Ta2As3P (C2/m), Pb substituting for As (8-fold site), 1 in 18 by SCAN+rVV10 (remark: doubtful: it includes the strain energy of another functional's geometry) => substitution energy 2.24 eV
ZnC (P63/mmc), Ga substituting for Zn, 6.25% Ga by HISS => density of states within about 0.4 eV of the Fermi level 0.111 states/eV per atom
In$_{5}$AgCa$_{2}$ (No. 139), neutral hydrogen interstitial defect ($\mathrm{H_{i}}$), 32-atom cell, from the pure elements by rev-vdW-DF2 (remark: doubtful: it includes the strain energy of another functional's geometry) => defect formation energy 0.56 eV
Rb2NbCl6 (Fm-3m), (111) surface, 23.0 Å film by r2SCAN+SOC (remark: doubtful: it includes the strain energy of another functional's geometry) => surface energy 0.09 J/m²
Cu2Sb-type AlMnGe (No. 129), arsenic substituting for aluminum ($\mathrm{As_{Al}}$), 1 in 8 by r²SCAN => density of states within about 0.4 eV of the Fermi level 0.435 states/eV per atom, spin polarisation near the Fermi level 10.75 %, net spin moment of the cell 21.75 μB, largest spin moment on one atom 3.034 μB
SnZrSSe$_{3}$ (No. 6), sheet, 1 layer by DFT-LDA (remark: doubtful: it includes the strain energy of another functional's geometry) => energy of formation -0.82 eV per atom
AlZn$_{7}$ (No. 187), neutral missing aluminum atom ($\mathrm{v_{Al}}$), 48-atom cell by HSE => density of states within about 0.4 eV of the Fermi level 0.183 states/eV per atom
Rb$_{2}$H$_{2}$Te (No. 15), (010) surface, 5.9 Å film by HSE => computed smallest direct gap 2.750 eV
ordered BeAl$_{0.5}$Ga$_{0.5}$SiN$_{3}$ (No. 1) by GGA-PBEsol => energy of formation -1.23 eV per atom
211 MAX phase AlNb$_{2}$C, calcium substituting for niobium ($\mathrm{Ca_{Nb}}$), 6.25% Ca by r²SCAN => lattice constant a 3.125 Å, lattice constant c 14.05 Å, mean distance from the doped site to its 3 nearest neighbours 2.389 Å, change in volume per atom 2.176 %
GaKPo$_{2}$ (No. 140), (101) surface, 8.2 Å film by HSE12 => electron affinity 3.10 eV
AlCrTaC (No. 187) by HSE (remark: doubtful: it includes the strain energy of another functional's geometry) => energy of formation -0.28 eV per atom
In$_{4}$Cu (No. 125), (001) surface, 11.5 Å film by HSE (remark: doubtful: it includes the strain energy of another functional's geometry) => surface energy 0.47 J/m²
Sn$_{5}$In (No. 65), (010) surface, 14.4 Å film by r²SCAN (remark: doubtful) => surface energy 0.36 J/m²
AgY$_{3}$Mg$_{2}$ (No. 123) by GGA-PBEsol => computed band gap 0.00 eV
Ge$_{2}$Bi$_{2}$Te$_{5}$ (No. 1) by HSE => computed widest gap near the Fermi level 0.493 eV, computed gap between filled and empty levels 0.493 eV
SnMnS$_{4}$ (No. 10), sheet, 1 layer by rVV10 => mean distance to the nearest neighbour 2.427 Å, height between the outermost atoms 2.862 Å, lattice constant a 3.564 Å, lattice constant b 6.224 Å
rock-salt CrN, fluorine substituting for nitrogen ($\mathrm{F_{N}}$), 1 in 16 by GGA-PBEsol (remark: not the ground state) => lattice constant a 4.079 Å, mean distance from the doped site to its 6 nearest neighbours 2.283 Å, change in volume per atom 2.283 %
CaRu2As2 (I4/mmm), Sb substituting for As, 1 in 10 by r²SCAN => substitution energy 0.83 eV
LiNbO3-type ZnTiO3 (R3c), Cr substituting for Ti, 1 in 8 by r²SCAN => net spin moment of the cell 2 μB, largest spin moment on one atom 1.754 μB
CuMg$_{2}$As$_{2}$O$_{8}$ (No. 2), neutral helium interstitial defect ($\mathrm{He_{i}}$), 26-atom cell by SOGGA => net spin moment of the cell 1.999 μB, largest spin moment on one atom 0.611 μB
PdPtSe$_{2}$S$_{2}$ (No. 12) by HSE06+D3(BJ) => computed band gap 0.61 eV
Y$_{6}$Ge$_{3}$Se$_{2}$Te (No. 12), neutral missing germanium atom ($\mathrm{v_{Ge}}$) (site 1 of 2), 36-atom cell by HSE => density of states within about 0.4 eV of the Fermi level 0.167 states/eV per atom
chalcopyrite GaAlAs2 (I-42d), (110) surface, 6.0 Å film by WC => electron affinity 4.92 eV